FrCe(SO4)2 [P-3] by r²SCAN+U => formation energy -2.33 eV per atom